| formula | symmetry | system | method | remark | result |
|---|---|---|---|---|---|
| Ge6NbTa2 | C222 | point defect Si_Ge (next to 5 Ge, 3 Nb and 2 Ta), 16.7% Si substitution | LDA | - | electronic density of states near the Fermi level (within about 0.4 eV) 0.333 states/eV per atom |
| Se | P3_121 | point defect Se_i×, referenced to the elemental phases, 27 atoms per supercell, biaxial ε_∥ = -0.8% in (0001) | PBE+D3(BJ) | doubtful: it includes the strain energy of another functional's geometry | defect formation enthalpy ΔH_f 1.61 eV |
| BiSbSeTe2(010) slab | Cm | slab thickness = 4.2 Å | PBE | - | VBM depth below vacuum 5.04 eV |
| alpha-BiFeO3 | - | point defect V_Bi×, 30-atom simulation cell | PBE | - | total magnetization of the cell 1 μ_B; highest spin moment of any atom 3.436 μ_B |